compound; case; theory; remark; activation barrier (from the adsorbed state) [eV]; transition-state energy (relative to the separated reactants) [eV]
clean TiN(100) surface; "reaction RuCpEt(CO)2 → RuC9H10O2* (in which its C bonds to the surface's N; RuCpEt(CO)2 = dicarbonyl(cyclopentadienyl)(ethyl)ruthenium), cell footprint 1.16 nm²"; RPBE//r2SCAN+rVV10; "r2SCAN+rVV10 missed its lab check on barriers; the saddle may be that of another motion"; 1.24; 1.70
aminated monoclinic HfO2(001), with 3.8 bridging NH2 and 3.8 bridging OH per nm²; reaction N-H* + HfCl4 → N-HfCl3* + HCl, 1.06 nm² cell; r2SCAN+rVV10; "this method missed its lab check on barriers; the slab has a lower form"; 1.44; -0.95